DFT results

Formula, Space group, Case, Theory, Remark, ¹⁷⁷Hf isotropic hyperfine parameter a_iso [MHz], Axial part (A∥ − A_iso)/2 of the ¹⁷⁷Hf hyperfine tensor [MHz]
monoclinic HfO₂, "P2₁/c, #14", "Cuᵢ–Y_Hf, charge +1, spin 1/2, about C1 symmetry, nucleus: Hf with 7 O at 2.05 to 2.20 Å and 1 Cu at 2.55 Å, 2.55 Å from the atom with the most spin", DD-PBE0 on HSE06 geometries, hardly checked against measurements for such a metal; the isotropic part lacks core polarization, -5.46, -0.30